{"formula": "Ge3F8", "sg": "P21/c", "xc": "HSE06", "calculated band gap [eV]": 5.87}
{"formula": "AuBr", "sg": "P42/ncm", "xc": "HSE06", "calculated band gap [eV]": 2.53}
{"formula": "Ba2Au3Sn4Bi", "sg": "P-4m2", "xc": "r²SCAN", "calculated band gap [eV]": 0.00}
{"formula": "Y2ScNi", "sg": "Pnma", "xc": "r²SCAN", "calculated band gap [eV]": 0.00}
{"formula": "CaAgBiCl6", "sg": "P-31c", "xc": "r2SCAN+rVV10", "calculated band gap [eV]": 3.38}
{"formula": "CuSnSbSe3", "sg": "P21/m", "xc": "HSE06", "calculated band gap [eV]": 0.70}
{"formula": "Ni3Bi2", "sg": "Ibam", "xc": "HSE06", "calculated band gap [eV]": 0.00}
{"formula": "C4H12F2Ga2N2O8P2", "sg": "P-1", "xc": "HSE06", "calculated band gap [eV]": 6.84}
{"formula": "SnRuSbO6", "sg": "P42nm", "xc": "HSE06", "calculated band gap [eV]": 1.60}
{"formula": "FrTlMnCl4", "sg": "P21/m", "xc": "r2SCAN+U+rVV10", "calculated band gap [eV]": 3.95}
{"formula": "Tl2ReO2F4", "sg": "C2/m", "xc": "HSE06", "calculated band gap [eV]": 3.22}
{"formula": "SrMgSi2", "sg": "Pnma", "xc": "r²SCAN", "calculated band gap [eV]": 0.00}
{"formula": "GeSeS", "sg": "P21/c", "xc": "HSE06", "calculated band gap [eV]": 2.61}
{"formula": "Sr2Cu2ThSe5", "sg": "C2/m", "xc": "HSE06", "calculated band gap [eV]": 1.33}
{"formula": "ordered Pd3In0.5Al0.5", "sg": "P4/mmm", "xc": "r²SCAN", "calculated band gap [eV]": 0.00}
{"formula": "Ca2Pt2Si", "sg": "C2/c", "xc": "HSE06", "calculated band gap [eV]": 0.00}
{"formula": "Sr2(CN2)Cl2", "sg": "C2/m", "xc": "HSE06", "calculated band gap [eV]": 5.46}
{"formula": "La4CuN2", "sg": "Cmcm", "xc": "r²SCAN", "calculated band gap [eV]": 0.00}
{"formula": "V4AuAlC2", "sg": "P-6m2", "xc": "r²SCAN", "calculated band gap [eV]": 0.00}
{"formula": "PdGaCrO6", "sg": "P42nm", "xc": "HSE06", "calculated band gap [eV]": 0.95}
{"formula": "Na4TcO5", "sg": "P-1", "xc": "HSE06", "calculated band gap [eV]": 1.88}
{"formula": "RbEr2Cu3Se5", "sg": "Cmcm", "xc": "HSE06", "remark": "4f levels left out", "calculated band gap [eV]": 2.04}
{"formula": "Pb2VO2F5", "sg": "P-1", "xc": "HSE06", "calculated band gap [eV]": 3.88}
{"formula": "CaYAlO4", "sg": "I4mm", "xc": "HSE06", "calculated band gap [eV]": 5.14}